DFT results

Calculations on Ge1 N2 Zn1 in No. 187 with rev-vdW-DF2 yield a formation energy of 0.63 eV/atom.
With GGA-PBEsol, we obtain for a sheet of Sc4COCl4 (+0.75% biaxial strain in its plane) a work function of 4.35 eV.
With GGA-PBEsol, we obtain for As3 Cu8 Sb1 in No. 38 a calculated band gap of 0.00 eV.
With PBEsol+SOC, we obtain for a nanosheet of Ba1 Bi2 Te4 an electron effective mass of 0.16 m_e.